First-principles data

Q: What does DFT (r2SCAN) give for PdFe2MgO6 (No. 146)?
A: The B_0 is 195 GPa.

Task: estimate the HSEsol result for CuCd2GaTe4 (I-4).
Answer: static relative permittivity 10.8

Q: What does DFT (r2SCAN) give for the Hg2AcO (0 0 1) surface (No. 11)?
A: The surface energy is 0.55 J/m^2.

Task: estimate the DFT (r2SCAN) result for Al2MgGeN4 (No. 121).
Answer: CB to CB+1 separation ΔE at the CBM k-point 0.15 eV, minimum VB1–VB2 splitting over states near the VBM 0.00 eV, hole effective mass in the lightest direction 1.99 m₀, maximum eigenvalue of the hole effective-mass tensor 2.00 m₀, absolute VBM offset between spin channels 0.00 eV and splitting between the top two valence bands at the VBM 0.00 eV